compound; space group; method; p-type dopability limit above the valence band edge [eV]; n-type pinning energy below the CBM [eV]
GeSi3; I-42d; the study of doping limits (r2SCAN, against HSE06's band edges); -1.47; -1.03